DFT (LDA) gives Zr₃TiBi₂As₂ in P3m1, #156 (using the Zr₃TiBi₂P₂ cell parameters) an electronic density of states near the Fermi level (within about 0.2 eV) of 0.266 states/eV per atom.